{"formula": "ordered Hf₀.₅Zr₀.₅O₂", "sg": "Pc", "case": "Pt(Hf), N↑ − N↓ equivalent to 1 μB at q = -1 and 0 μB at q = -2, higher-lying local minimum at q = -2", "xc": "HSE06", "remark": "the host also self-traps holes; such energies were too low in their lab check", "vertical emission energy if radiative (hole capture at charge -2) [eV]": 1.69, "vertical photoionization energy (hole release from charge -1) [eV]": 4.56}
{"formula": "monoclinic zirconium(IV) oxide", "case": "Hᵢ, N↑ − N↓ equivalent to 1 μB at q = 0 and 0 μB at q = -1, higher-lying local minimum at q = 0", "xc": "r2SCAN", "remark": "one charge is never the lowest (negative U); such energies were too low in their lab check", "vertical emission energy if radiative (electron capture at charge 0) [eV]": 0.41, "vertical photoionization energy (electron release from charge -1) [eV]": 3.68}